Simulation summary

YFe2B2 (001) (space group I4/mmm) by RPBE (remark: on (001), nearest to B) -> activation barrier Ea for CO(ads) dissociation calculated with the RPBE functional 1.39 eV, transition-state energy ETS for dissociative adsorption of CO with the RPBE functional -0.11 eV, dissociative chemisorption energy of CO with fragments on neighbouring sites at the RPBE level -2.49 eV